In3AlSbAs3 (Pm); DFT-PBEsol; formation energy: -0.17 eV per atom
MgAgInSi (Cm); DFT-HSE06; calculated band gap: 0.00 eV
InNi2PdSb (P3m1), P = 7.5 GPa; DFT-PBEsol; volume: 15.3 Å³ per atom
Ca4Mg4SeSTe6 (Pm); DD-RSH-CAM; calculated band gap: 3.27 eV
K4H3F (I4/mmm), P = 3 GPa; DFT-r2SCAN; lattice constant a: 5.312 Å; lattice constant c: 10.66 Å; density: 1.970 g/cm³; mean distance to the nearest neighbour: 2.632 Å; shortest distance from H to its first shell of neighbours: 2.656 Å; longest distance from H to its first shell of neighbours: 2.737 Å
Al4AsBi3 (P-43m); DFT-PBEsol (remark: without LO-TO splitting); highest zone-center phonon: 326 cm⁻¹
La2BCl (R-3m); MACE-MPA-0 (machine-learned potential); elastic constant C44: 29.37 GPa; Poisson's ratio (Hill average): 0.261; longitudinal speed of sound in a polycrystal: 3.938 km/s; transverse speed of sound in a polycrystal: 2.240 km/s; elastic Debye temperature: 250.7 K
Ru3Zr2Hf (P4/mmm), -1.5% uniaxial strain parallel to [001]; DFT-r2SCAN; volume: 17.0 Å³ per atom
TiPdS2 (R-3m); DFT-r2SCAN; formation energy: -1.08 eV per atom
SnSe2 (R3m); DFT-r2SCAN; calculated band gap: 0.00 eV; vs experiment: SnSe2 (P-3m1): band gap = 1.02 eV
Ag2ZnF4 (I-4); DFT-HSE06; lowest optical phonon at the zone centre (negative if imaginary): 32.35 cm⁻¹
AlGaIn3As5 (R3m); PET-MAD-S 1.6 (machine-learned potential); lowest optical phonon at the zone centre (negative if imaginary): 35.28 cm⁻¹